Calculated properties

crystal  symmetry  system  method  computed bandgap [eV]
Ag3PO4  C2/c  on the lattice of Ag3VO4  mBJ  1.87